Computed values

Within transition-state theory on optB88-vdW//r2SCAN+rVV10, bis(cyclopentadienyl)dihydridomolybdenum adsorbed on a full inhibitor layer of bis(dimethylamino)dimethylsilane (bound by SiMe2(NMe2)2 + H* → SiC4H12N* + C2H7N; 2.1 per nm²), less one molecule per cell, on a-SiO2 (4.1 OH/nm²) (lateral cell area: 1.45 nm²) (remark: not checked against measurements; one patch of a glass that a learned potential made; the reference layer relaxed to a lower form; the slab has a lower form; with estimated vibrations) is found to have a Arrhenius activation energy of molecular desorption (250 °C) of 0.91 eV, a log10 of the rate constant of molecular desorption in s⁻¹ (150 °C) of 6.2, a log10 of the rate constant of molecular desorption in s⁻¹ (250 °C) of 8.3 and a log10 of the rate constant of molecular desorption in s⁻¹ (350 °C) of 9.7.

Bis(ethylcyclopentadienyl)ruthenium adsorbed on a full inhibitor layer of aniline (bound by aniline + OH* → C6H6N* + H2O; 2.7 per nm²) on a-TiO2 (4.1 OH/nm²) (lateral cell area: 1.46 nm²) was studied in transition-state theory on rev-vdW-DF2//r2SCAN+rVV10 (remark: not checked against measurements; one patch of a glass that a learned potential made; with estimated vibrations), where its Arrhenius activation energy of molecular desorption (250 °C) equals 0.91 eV, its log10 of the rate constant of molecular desorption in s⁻¹ (150 °C) equals 7.4, its log10 of the rate constant of molecular desorption in s⁻¹ (250 °C) equals 9.5 and its log10 of the rate constant of molecular desorption in s⁻¹ (350 °C) equals 10.9.

Within transition-state theory on rev-vdW-DF2//r2SCAN+rVV10, (cyclopentadienyl)trimethoxohafnium adsorbed on a full inhibitor layer of aniline (bound by aniline → C6H6N* + ½ H2; 2.0 per nm²) on bare W(110) (1.48 nm² cell) (remark: not checked against measurements; with estimated vibrations) is found to have a Arrhenius activation energy of molecular desorption (250 °C) of 0.80 eV, a log10 of the rate constant of molecular desorption in s⁻¹ (150 °C) of 8.7, a log10 of the rate constant of molecular desorption in s⁻¹ (250 °C) of 10.6 and a log10 of the rate constant of molecular desorption in s⁻¹ (350 °C) of 11.8.

Within transition-state theory on r2SCAN+rVV10, (cyclopentadienyl)tris(dimethylamido)hafnium adsorbed on a full inhibitor layer of acetylacetone (enol) (bound by Hacac → C5H7O2* + ½ H2; 2.5 per nm²) on clean (0001) surface of ruthenium (lateral cell area: 1.57 nm²) (remark: not checked against measurements; with estimated vibrations) is found to have a Arrhenius activation energy of molecular desorption (250 °C) of 0.92 eV, a log10 of the prefactor of molecular desorption in s⁻¹ (250 °C) of 19.1, a log10 of the rate constant of molecular desorption in s⁻¹ (150 °C) of 8.2, a log10 of the rate constant of molecular desorption in s⁻¹ (250 °C) of 10.3 and a log10 of the rate constant of molecular desorption in s⁻¹ (350 °C) of 11.7.

Within transition-state theory on rev-vdW-DF2//r2SCAN+rVV10, dicarbonyl(methylcyclopentadienyl)(nitrosyl)molybdenum adsorbed on a full inhibitor layer of (dimethylamino)trimethylsilane (bound by SiMe3(NMe2) → SiC5H14N* + ½ H2; 2.0 per nm²), less one molecule per cell, on clean (110) surface of molybdenum (lateral cell area: 1.54 nm²) (remark: not checked against measurements; the adsorbed molecule has taken so much charge that it has all but reacted; with estimated vibrations) is found to have a Arrhenius activation energy of molecular desorption (250 °C) of 6.31 eV, a log10 of the rate constant of molecular desorption in s⁻¹ (150 °C) of -53.8, a log10 of the rate constant of molecular desorption in s⁻¹ (250 °C) of -39.4 and a log10 of the rate constant of molecular desorption in s⁻¹ (350 °C) of -29.7.

(cyclopentadienyl)tris(dimethylamido)hafnium adsorbed on OH/NH-covered β-Si3N4(0001), with 6.0 OH nm⁻² and 6.0 NH nm⁻² (lateral cell area: 1.50 nm²) was studied in transition-state theory on r2SCAN+rVV10 (remark: not checked against measurements; the slab has a lower form), where its Arrhenius activation energy of molecular desorption (250 °C) equals 0.64 eV, its log10 of the prefactor of molecular desorption in s⁻¹ (250 °C) equals 19.0, its log10 of the rate constant of molecular desorption in s⁻¹ (150 °C) equals 11.3 and its log10 of the rate constant of molecular desorption in s⁻¹ (250 °C) equals 12.8.

MoOF4 adsorbed on amorphous Al2O3 with 7.2 OH per nm² (1.11 nm² cell) was studied in transition-state theory on rev-vdW-DF2//r2SCAN+rVV10 (remark: not checked against measurements; one patch of a glass that a learned potential made; the reference surface relaxed to a lower form; the slab has a lower form), where its Arrhenius activation energy of molecular desorption (250 °C) equals 1.63 eV, its log10 of the rate constant of molecular desorption in s⁻¹ (150 °C) equals -1.9, its log10 of the rate constant of molecular desorption in s⁻¹ (250 °C) equals 1.8, its log10 of the rate constant of molecular desorption in s⁻¹ (350 °C) equals 4.3 and its log10 of the rate constant of molecular desorption in s⁻¹ (450 °C) equals 6.1.

Within transition-state theory on r2SCAN+rVV10, MoO2Br2 adsorbed on a full inhibitor layer of bis(dimethylamino)dimethylsilane (bound by SiMe2(NMe2)2 → SiC4H12N* + C2H6N*; 1.1 per nm²), less one molecule per cell, on clean TiN(100) surface (lateral cell area: 1.78 nm²) (remark: not checked against measurements; its electronic state is in doubt; with estimated vibrations) is found to have a Arrhenius activation energy of molecular desorption (400 °C) of 5.04 eV, a log10 of the prefactor of molecular desorption in s⁻¹ (400 °C) of 19.1, a log10 of the rate constant of molecular desorption in s⁻¹ (250 °C) of -29.5, a log10 of the rate constant of molecular desorption in s⁻¹ (400 °C) of -18.6 and a log10 of the rate constant of molecular desorption in s⁻¹ (550 °C) of -11.8.